{"formula": "bare Ru(0001)", "case": "reaction [C6H5N]H* + NiCp2 → [C6H5N]Ni(C5H5)* + CpH (NiCp2 = bis(cyclopentadienyl)nickel) at a full inhibitor layer of aniline (bound by aniline → C6H6N* + ½ H2; 1.9 per nm²), less one molecule per cell,, 1.57 nm² cell", "xc": "optB88-vdW//r²SCAN+rVV10", "remark": "not checked against measurements; a higher saddle may lie on the way; a spectator ligand has slipped on or left its metal; its electronic state is in doubt", "ETS − E(separated reactants) [eV]": -0.79, "ΔE‡ (from the adsorbed state) [eV]": 2.17}